Calculated properties

When the band of the O-H stretch of hydrogen-bonded OH bonded to Si (2 modes per cell) at the reacting site before the step Hf-O-H* + GaMe3 → Hf-O-GaMe2* + CH4 (earlier: HfCl4 binds at O-H and loses Cl as HCl, then H2O replaces the grafted group's Cl with OH, releasing HCl (three times)) on α-cristobalite SiO2(101) with 4.9 single silanols per nm² (1.6 nm² cell) is calculated with GGA-PBEsol, the mean length of the stretching bonds is 1.004 Å.
We ran r2SCAN+rVV10 on the band of the symmetric Hf-Cl stretch of Cl bonded to Hf (one mode per cell) at the reacting site after the step HfCl3* → HfCl2* + Cl* (earlier: HfCl4 dissociates at its bond to Cl) on pristine Si(100) in the p(2×2) asymmetric-dimer structure (computational cell 1.2 nm² in area) (remark: the product may have lower forms) and found that its mean length of the stretching bonds is 2.306 Å and its Cartesian force constant between the bond's two atoms (along the bond) is 15.4 eV/Å².
We ran r2SCAN+rVV10 on the band of the O-H stretch of hydrogen-bonded OH bonded to two Hf (4 modes per cell) on hydroxylated monoclinic HfO2(001), with 7.6 bridging OH per nm² (1.1 nm² cell) and found that its mean length of the stretching bonds is 0.981 Å, its Cartesian force constant between the bond's two atoms (along the bond) is 40.6 eV/Å² and its hydrogen-bond length from H to O is 1.96 Å.